Calculated properties

In4GaAs2Sb3 in R3m was studied in PET-OMat-S (machine-learned potential), where its bulk modulus equals 41 GPa.

Within HSE, LiZrIrSn in F-43m (remark: doubtful) is found to have an electron effective mass of 5.49 m_e.

rhombohedral Zn3MoO6 in R3, #146 was studied in HSE, where its calculated smallest direct gap equals 3.232 eV.

Within GGA-PBEsol, tetragonal Be2GePbP4 in I-4, #82 is found to have an elastic constant C33 of 129.6 GPa, an elastic constant C44 of 63.11 GPa, a Poisson's ratio (Hill average) of 0.231, a longitudinal speed of sound in a polycrystal of 5.628 km/s, a transverse speed of sound in a polycrystal of 3.329 km/s and an elastic Debye temperature of 412.9 K.

Within HISS, Zr2InAl in P4/mmm is found to have a lowest optical phonon at the zone centre (negative if imaginary) of 105.2 cm⁻¹.

Within r2SCAN+rVV10, trigonal K2SnCl6 in P-3m1, #164 (remark: doubtful) is found to have a hole mass (harmonic mean over directions) of 1.456 m_e.

Within r²SCAN, tetragonal CuGa3As2Te2 in P-4m2, #115 ((110)-plane biaxial strain: +1%, cell clamped out of plane) is found to have an energy relative to the unstrained cell of 2.156 meV/atom and a mean in-plane stress, positive in tension of 1.354 GPa.

Within HSE, BaMg2AgAu in I4mm is found to have a volume of 26.4 Å³/atom.

monoclinic Sn5CdS6 in C2/m, #12 was studied in HSE, where its mean distance from the Sn site to its 6 nearest neighbours equals 2.923 Å.

monoclinic MgHfSiO5 in Cc, #9 (under 12 GPa) was studied in GGA-PBEsol (remark: without LO-TO splitting), where its highest zone-center phonon equals 1030 cm-1.

tetragonal Ba2LaAgF8 in I4/mmm, #139 was studied in GGA-PBEsol, where its calculated band gap equals 3.44 eV.

Within r2SCAN+D3(BJ)+SOC, ScInS3 in P21/m (on the lattice of ScInSe3) is found to have a calculated smallest direct gap of 2.160 eV.